Calculated properties

Zn2HgMgS4 in #121 / HSEsol / calculated largest gap near EF 2.653 eV / calculated gap between the highest occupied and lowest unoccupied levels 2.653 eV
AlGa2PAs2 in #44 / r2SCAN / ΔHf -0.54 eV atom⁻¹